Simulation summary

formula; system; functional; remark; fraction of the conduction band edge state on selenium [%]; CBM spin splitting (minority − majority) [eV]
heavily Se-doped AlN (P6₃mc) at a doping level of 6.7×10²⁰ cm⁻³ (1.39% of N replaced); periodic charge-neutral dopants, lattice of the undoped crystal from r2SCAN, site point group m, no spin-orbit coupling; LAK on r2SCAN geometries; not checked against measurements; 0.4; -0.133